First-principles data

Compound & System & Theory & Remark & Result \\
\hline
the aqueous equilibrium [Cu(H2O)4]⁺ + CHO2⁻ ⇌ [Cu(CHO2)(H2O)3] + H2O & ligand, in any protonation state: formate & ωB97M-V/SMD//B3LYP-D4 with 12 explicit outer waters & this method missed its lab check; the method's mean absolute error on like measurements is 1.8 log units & lg K for complex formation at 25 °C 1.8; standard reaction free energy ΔG° at 25 °C -10.0 kJ/mol \\
the aqueous oxidation of the Ge-Si bond of GeH2(SiH3)-SiH3 (a cluster model of SiGe) by HO2⁻ & no further explicit waters, etchant at 1 mol/L, multistep oxidation & B3LYP-D4/C-PCM & this method missed its lab check; with so few waters the separated reactants lie too high, so the etchant seems too reactive; ωB97M-V's barriers for Ge and SiGe are far above those from measured etch rates & Gibbs free energy increase at 25 °C between the two points that define the ωB97M-V barrier 21.4 kJ/mol \\
the reaction CH2CHCHCH2* → CH2CHCHCH* + H* on Mo(110) & - & harmonic transition-state theory on r2SCAN+rVV10//rev-vdW-DF2 & the same calculation in rev-vdW-DF2 missed its lab check on barriers & log10 k$_{fwd}$ (s⁻¹) at 200 °C 6.9; log10 k$_{fwd}$ (s⁻¹) at 300 °C 8.0; log10 k$_{fwd}$ (s⁻¹) at 400 °C 8.8; log10 of the reverse rate constant in s⁻¹ at 300 °C, per site at unit coverages 3.0; log10 of the reaction probability per gas-surface collision at 300 °C 0.0 \\
amorphous HfO2 with 6.7 OH per nm² & reaction Hf(NEtMe)4 → HfC12H32N4(H)* (in which the surface's O-H bond parts, with what it took from the surface in brackets; Hf(NEtMe)4 = tetrakis(ethylmethylamido)hafnium) at a full inhibitor layer of butylphosphonic acid (bound by BuPO3H2 + OH* → PC4H10O3* + H2O; 3.3 per nm²), less one molecule per cell,, 1.19 nm² cell, gas at 10 Pa & transition-state theory on ωB97M-V//r2SCAN+rVV10 & not checked against measurements; from a constrained structure, not a true saddle; one patch of a glass that a learned potential made; with estimated vibrations & log10 of the rate constant from the adsorbed state in s⁻¹ at 250 °C 10.3; lg(k$_{rev}$/s⁻¹), T = 250 °C 6.8; log10 of the forward rate per site in s⁻¹ at 250 °C, ignoring the reverse reaction 4.1 \\